Calculated properties

crystal	system	functional	remark	result
a-InGaZnO (In:Ga:Zn = 1:1:2)	Zn atom (bonded to 3 O and 1 H; to 4 O without the defect; 1.66 Å from the defect) at an O vacancy holding one H (charge -1; as H on metal; the missing O was bonded to 1 In, 1 Ga and 2 Zn; nearest metals In at 2.0 Å, Zn at 2.0 Å, Zn at 2.1 Å, Ga at 2.2 Å and Zn at 3.4 Å)	LAK on r2SCAN geometries	such values missed their lab check; a learned potential made the glass; metals trap two of the electrons, and in HSE06 such forms are almost never as stable as charge +1	zinc-67 quadrupolar coupling C_Q -20.1 MHz
indium zinc oxide (amorphous, 1 In per 5 Zn)	Zn atom (bonded to 3 O at 1.89 to 1.92 Å), quenched structure 3, no defects	HSE06 on r2SCAN geometries	such values missed their lab check; a learned potential made the glass	zinc-67 quadrupolar coupling C_Q 53.9 MHz
a-InGaZnO (In:Ga:Zn = 1:1:4)	Zn atom (bonded to 4 O; 3.55 Å from the defect) at an O vacancy with one H 3.6 Å away (charge -1; as H on metal; the missing O was bonded to 2 In and 2 Zn; the metals nearest to the vacant site are In at 1.8 Å, In at 2.1 Å, Zn at 2.3 Å, Zn at 2.4 Å and In at 3.5 Å)	HSE06 on r2SCAN geometries	such values missed their lab check; a learned potential made the glass; it may ionize in a larger cell; metals trap two of the electrons, and in HSE06 such forms are almost never as stable as charge +1	zinc-67 quadrupolar coupling C_Q 12.6 MHz
gallium zinc oxide (amorphous, 1 Ga per 5 Zn)	Zn atom (bonded to 4 O; 3.78 Å from the defect) at interstitial H (charge +1; as a hydroxyl; nearest metals Zn at 2.3 Å, Zn at 2.4 Å, Zn at 2.4 Å, Ga at 2.6 Å and Zn at 3.1 Å)	HSE06 on r2SCAN geometries	such values missed their lab check; a learned potential made the glass; includes a lasting rearrangement of the glass	zinc-67 quadrupolar coupling C_Q 21.9 MHz
indium zinc oxide (amorphous, 2 In per 1 Zn)	Zn atom (bonded to 4 O; 3.58 Å from the defect) at an O vacancy with one H 2.5 Å away (charge -1; as H on metal; the missing O was bonded to 4 In; the metals nearest to the vacant site are In at 1.6 Å, In at 1.9 Å, In at 2.4 Å, In at 2.6 Å and Zn at 3.6 Å)	LAK on r2SCAN geometries	such values missed their lab check; a learned potential made the glass; it may ionize in a larger cell; metals trap two of the electrons, and in HSE06 such forms are almost never as stable as charge +1	zinc-67 quadrupolar coupling C_Q 10.4 MHz
indium zinc oxide (amorphous, 1 In per 2 Zn)	Zn atom (bonded to 4 O; to 5 O without the defect; 3.80 Å from the defect) at interstitial H (charge -1; as a hydroxyl; nearest metals Zn at 2.4 Å, Zn at 2.4 Å, Zn at 2.4 Å, Zn at 2.4 Å and In at 2.5 Å)	r²SCAN	such values missed their lab check; a learned potential made the glass; it may ionize in a larger cell; metals trap two of the electrons, and in HSE06 such forms are almost never as stable as charge +1	zinc-67 quadrupolar coupling C_Q -35.4 MHz; asymmetry parameter η of the electric field gradient tensor 0.13
gallium zinc oxide (amorphous, 1 Ga per 1 Zn)	Zn atom (bonded to 4 O; 3.90 Å from the defect) at an O vacancy (charge +2; the missing O was bonded to 2 Ga and 1 Zn; nearest metals Zn at 1.5 Å, Ga at 2.1 Å, Ga at 2.9 Å, Zn at 3.1 Å and Ga at 3.3 Å)	r²SCAN	such values missed their lab check; a learned potential made the glass; includes a lasting rearrangement of the glass	zinc-67 quadrupolar coupling C_Q 36.3 MHz; asymmetry parameter η of the electric field gradient tensor 0.57
indium zinc oxide (amorphous, 1 In per 1 Zn)	Zn atom (bonded to 4 O at 1.89 to 2.04 Å), quenched structure 7, no defects	HSE06 on r2SCAN geometries	such values missed their lab check; a learned potential made the glass	zinc-67 quadrupolar coupling C_Q 19.6 MHz
underdense amorphous InGaZnO₄ of density 5.53 g/cm³	Zn atom (bonded to 4 O; 3.25 Å from the defect) at an O vacancy holding two H (charge 0; as two H on metals; the missing O was bonded to 3 In and 1 Ga; nearest metals Ga at 1.9 Å, In at 2.3 Å, In at 2.4 Å, In at 2.8 Å and Zn at 3.3 Å)	r²SCAN	such values missed their lab check; a learned potential made the glass; includes a lasting rearrangement of the glass	zinc-67 quadrupolar coupling C_Q 23.1 MHz; asymmetry parameter η of the electric field gradient tensor 0.83
gallium zinc oxide (amorphous, 1 Ga per 2 Zn)	Zn atom (neighbours O at 1.90, 1.96 and 2.05 Å; H at 1.68 Å; nearest metal Zn at 2.79 Å; 1.68 Å from the defect) at an O vacancy holding two H (charge +2; as one H on metal and a hydroxyl; the missing O was bonded to 4 Zn; nearest metals Zn at 1.8 Å, Zn at 1.9 Å, Zn at 2.1 Å, Zn at 2.4 Å and Zn at 3.4 Å)	r²SCAN	such values missed their lab check; a learned potential made the glass; the sign means little, as η is near 1	zinc-67 quadrupolar coupling C_Q -16.8 MHz; asymmetry parameter η of the electric field gradient tensor 0.95
amorphous In-Zn oxide (In:Zn = 1:3)	Zn atom (bonded to 4 O; 3.24 Å from the defect) at an O vacancy with one H 2.4 Å away (charge -1; as H on metal; the missing O was bonded to 1 In and 3 Zn; the metals nearest to the vacant site are In at 1.7 Å, Zn at 1.8 Å, Zn at 2.0 Å, Zn at 2.3 Å and In at 3.3 Å)	LAK on r2SCAN geometries	such values missed their lab check; a learned potential made the glass; it may ionize in a larger cell; metals trap two of the electrons, and in HSE06 such forms are almost never as stable as charge +1; the sign means little, as η is near 1	zinc-67 quadrupolar coupling C_Q 12.4 MHz
gallium zinc oxide (amorphous, 2 Ga per 1 Zn)	Zn atom (bonded to 4 O; 3.82 Å from the defect) at an O vacancy holding one H (charge +1; as H on metal; the missing O was bonded to 2 Ga and 2 Zn; nearest metals Zn at 1.9 Å, Ga at 1.9 Å, Zn at 2.4 Å, Ga at 2.4 Å and Zn at 3.4 Å)	r²SCAN	such values missed their lab check; a learned potential made the glass	zinc-67 quadrupolar coupling C_Q 25.8 MHz; asymmetry parameter η of the electric field gradient tensor 0.76
a-InGaZnO (In:Ga:Zn = 1:3:6)	Zn atom (bonded to 4 O; to 5 O without the defect; 3.08 Å from the defect) at an O vacancy holding one H (charge -1; as H on metal; the missing O was bonded to 1 Ga and 3 Zn; nearest metals Zn at 1.7 Å, Ga at 1.8 Å, Zn at 2.1 Å, Zn at 2.1 Å and Ga at 3.4 Å)	HSE06 on r2SCAN geometries	such values missed their lab check; a learned potential made the glass; it may ionize in a larger cell; metals trap two of the electrons, and in HSE06 such forms are almost never as stable as charge +1	zinc-67 quadrupolar coupling C_Q 22.5 MHz
amorphous In-Ga-Zn oxide (In:Ga:Zn = 2:1:3)	Zn atom (bonded to 4 O; 2.93 Å from the defect) at an O vacancy holding one H (charge +1; as H on metal; the missing O was bonded to 4 In; nearest metals In at 2.1 Å, In at 2.2 Å, In at 2.4 Å, In at 2.7 Å and Zn at 3.0 Å)	HSE06 on r2SCAN geometries	such values missed their lab check; a learned potential made the glass	zinc-67 quadrupolar coupling C_Q 22.1 MHz